According to HISS, N on O's site next to N on O's site in monoclinic HfO2 (P21/c) (on the O site with 3 Hf neighbours at a mean 2.08 Å and the O site with 3 Hf neighbours at a mean 2.08 Å, net spin 0 μB at charge 0 and 1 μB at charge -1, in a metastable form at charge -1) (remark: it has rearranged away from the named sites; one charge is never the lowest (negative U); such values missed their lab check) has a vertical optical ionization energy, electron to the conduction band, initial charge state -1 of 2.32 eV.

According to RPBE//rev-vdW-DF2, AlI4 adsorbed on Al-terminated D023-ZrAl3(110) (remark: the same calculation in rev-vdW-DF2 missed its lab check; some starts fell apart, so it may be short-lived) has a formation energy (reference species: Al(s), HI(g), H2(g)) of -4.70 eV.

According to PW6B95-D3(BJ)//ωB97X-D3(BJ), the gas-phase ligand exchange Hf(N(CH3)2)3Cp + AlH3 → HfH(N(CH3)2)2Cp + AlH2(N(CH3)2) (remark: not checked against measurements) has an enthalpy of reaction at 298 K of -12.6 kJ/mol.

At the r2SCAN+rVV10 level, initially unpassivated ruthenium (10-10) surface with bromine adsorbed to an areal density of 4.4 atoms/nm² (cell area 0.92 nm²) (remark: r2SCAN+rVV10's magnetism here may be an artefact; this method missed its lab check on level shifts) shows an electronic work function of 5.21 eV and a work function change upon surface modification of 0.35 eV.